formula & symmetry & case & theory & remark & result \\
\hline
Al$_{5}$InN$_{4}$P$_{2}$ & Cm & point defect V$_{Al}^{0}$ (site 1 of 5), calculated in a cell of 36 atoms & TASK & - & density of states within about 0.4 eV of the Fermi level 0.048 states/eV per atom \\
NbFeNi2 & I4/mmm & Ta substituting for Nb, 1 in 9 & r²SCAN & - & density of states within about 0.4 eV of the Fermi level 0.640 states/eV per atom; spin polarisation near the Fermi level -40.99 %; net spin moment of the cell 19.86 μB; largest spin moment on one atom 2.526 μB \\
La2Rh3AuGa4 & P-4m2 & neutral Ga vacancy (site 1 of 3), 30-atom cell & HSE06 & - & density of states within about 0.4 eV of the Fermi level 0.507 states/eV per atom \\
Al$_{6}$Ir$_{5}$ & C2/m & point defect Sn$_{Al}$ (12-fold site), site fraction 1/18 & PBEsol & - & density of states within about 0.4 eV of the Fermi level 0.260 states/eV per atom \\
fcc Ag & - & - & optB88-vdW & - & density of states within about 0.4 eV of the Fermi level 0.265 states/eV per atom \\
V6Mo5Ir & Immm & - & PBEsol & - & density of states within about 0.4 eV of the Fermi level 0.596 states/eV per atom \\
Zn$_{9}$Zr$_{2}$Y & R$\bar{3}$m & - & rev-vdW-DF2 & - & density of states within about 0.4 eV of the Fermi level 0.674 states/eV per atom \\
Pd$_{9}$Zr$_{2}$Mg & P4/mmm & point defect Zr$_{Pd}^{0}$ (site 3 of 4), calculated in a cell of 24 atoms & HISS & - & density of states within about 0.4 eV of the Fermi level 0.318 states/eV per atom \\
Pd$_{6}$MnCr & P4/mmm & point defect Fe$_{Cr}$, site fraction 1/4 & r²SCAN & - & density of states within about 0.4 eV of the Fermi level 0.993 states/eV per atom; spin polarisation near the Fermi level 10.42 %; net spin moment of the cell 34.9 μB; largest spin moment on one atom 4.296 μB \\
Ag$_{3}$Pd$_{12}$Ge & P4/mmm & - & rev-vdW-DF2 & - & density of states within about 0.4 eV of the Fermi level 0.913 states/eV per atom \\
InAu$_{6}$Cu$_{2}$ & Immm & - & LDA & - & density of states within about 0.4 eV of the Fermi level 0.297 states/eV per atom \\
TaSnSe2 & P63/mmc & neutral B interstitial, 32-atom cell & r²SCAN+SOC & doubtful: the cells may differ in a second way, such as a distortion that only some of them made, so their differences needn't come from the stated change & density of states within about 0.4 eV of the Fermi level 0.218 states/eV per atom \\
SnPt$_{3}$Sr$_{2}$ & R$\bar{3}$m & - & PBEsol & - & density of states within about 0.4 eV of the Fermi level 0.455 states/eV per atom \\
WB & C2/c & Cd substituting for W, 1 in 14 & r²SCAN & - & density of states within about 0.4 eV of the Fermi level 0.351 states/eV per atom \\
AlCoIrTi & P4mm & point defect Cu$_{Ir}$, site fraction 1/8 & r²SCAN & - & density of states within about 0.4 eV of the Fermi level 0.623 states/eV per atom \\
Ti5Te & Cmmm & neutral Ti vacancy (site 2 of 3), 36-atom cell & r²SCAN & - & density of states within about 0.4 eV of the Fermi level 1.192 states/eV per atom \\
HfRh2Ga & I4/mmm & - & LDA & - & density of states within about 0.4 eV of the Fermi level 0.303 states/eV per atom \\
Pt6Cu5Al & Cmmm & - & PBEsol & - & density of states within about 0.4 eV of the Fermi level 0.645 states/eV per atom; shear modulus (Hill average) 74.24 GPa; Young's modulus (Hill average) 200.6 GPa; Poisson's ratio (Hill average) 0.351; longitudinal speed of sound in a polycrystal 4.539 km/s; transverse speed of sound in a polycrystal 2.175 km/s \\
Al$_{4}$Ir$_{3}$Ru$_{3}$Ti$_{2}$ & Imm2 & - & LDA & - & density of states within about 0.4 eV of the Fermi level 0.281 states/eV per atom \\
Al$_{5}$Cu$_{2}$NiIr$_{2}$ & Amm2 & point defect Si$_{Al}$ (next to 6 Al, 6 Cu and 2 Ni), site fraction 1/20 & r²SCAN & - & density of states within about 0.4 eV of the Fermi level 0.286 states/eV per atom \\
TiIrSi & P-6m2 & - & PBEsol & - & density of states within about 0.4 eV of the Fermi level 0.665 states/eV per atom; shear modulus (Hill average) 91.68 GPa; Young's modulus (Hill average) 242.3 GPa; elastic constant C11 413.9 GPa; elastic constant C12 252.6 GPa; elastic constant C13 92.44 GPa \\
Al4Ti3C6 & R-3m & neutral C vacancy (next to 3 Al and 3 Ti), 52-atom cell & HSE06 & - & density of states within about 0.4 eV of the Fermi level 0.134 states/eV per atom \\
Ge$_{4}$Si$_{11}$C & Cm & point defect H$_{i}^{0}$, calculated in a cell of 32 atoms & r²SCAN & - & density of states within about 0.4 eV of the Fermi level 0.077 states/eV per atom \\
Ru$_{2}$WV$_{3}$ & Cmmm & - & optPBE-vdW & - & density of states within about 0.4 eV of the Fermi level 1.016 states/eV per atom \\
TiNi2Al & P63/mmc & neutral Ti vacancy, 32-atom cell & mBEEF & - & density of states within about 0.4 eV of the Fermi level 0.700 states/eV per atom \\
MgHf2C & P63/mmc & neutral Hf vacancy, 32-atom cell & r²SCAN & - & density of states within about 0.4 eV of the Fermi level 0.604 states/eV per atom \\
Pt$_{5}$Se$_{7}$STe$_{2}$ & P$\bar{1}$ & far configuration & LDA & - & density of states within about 0.4 eV of the Fermi level 0.295 states/eV per atom \\
UZrS$_{2}$Se$_{2}$ & Pmn2$_{1}$ & - & rev-vdW-DF2 & - & density of states within about 0.4 eV of the Fermi level 1.005 states/eV per atom; spin polarisation near the Fermi level 88.34 %; largest spin moment on one atom 1.927 μB \\
AgFr$_{2}$F$_{6}$ & Fm$\bar{3}$m & point defect Hg$_{Ag}$, site fraction 1/4 & r²SCAN+rVV10 & doubtful: a missing or small moment may come from starting with too little spin, or none & density of states within about 0.4 eV of the Fermi level 0.599 states/eV per atom \\
V3Cr5 & Cmmm & Nb substituting for V (site 1 of 2), 1 in 12 & HSE06 & - & density of states within about 0.4 eV of the Fermi level 0.551 states/eV per atom \\
Nb$_{3}$Mo$_{3}$AgAl & R3 & neutral point defect Nb$_{\mathrm{Mo}}$, 32-atom host supercell & HSE03 & - & density of states within about 0.4 eV of the Fermi level 0.904 states/eV per atom \\
PdAu6 & P4/mmm & - & r²SCAN+SOC & - & density of states within about 0.4 eV of the Fermi level 0.294 states/eV per atom \\